Computed values

KZnGa3P4 in R3m, temperature: 300; DFT-HSE06; phonon thermal conductivity along c at 300 K from Boltzmann transport calculations with the HSE06 hybrid functional 1.81 W m-1 K-1
orthorhombic KVWO6 in Pna21; DFT-r2SCAN; calculated density 4.54 g/cm³; ΔE vs. competing phases 13 meV/atom; atomization energy per atom 5.81 eV per atom